r2SCAN+rVV10 with HSE06 band edges predicts that cubic VFeSb(110) on triclinic HZO(101) [baddeleyite (-101)] has a valence band offset of VFeSb with respect to HfZrO4 of 3.33 eV and a conduction band offset of VFeSb with respect to HfZrO4 of -0.597 eV. r2SCAN+rVV10 with HSE06 band edges gives tetragonal Na2HgO2(001) on cubic cesium hexachloroplumbate(IV) (100) a valence band offset of Na2HgO2 with respect to Cs2PbCl6 of 1.48 eV and a conduction band offset of Na2HgO2 with respect to Cs2PbCl6 of 1.84 eV.